Simulation summary

r2SCAN meta-GGA predicts that Ti solute at the Σ3 (111)[11̄0] STGB in fcc Al (solute coverage of one atom per 0.83 nm²) (remark: not checked against measurements; may depend on the cell's size) has a surface binding energy of the solute relative to a substitutional site in bulk Al, negative for binding, for the site inherited from the cleaved boundary of 0.43 eV.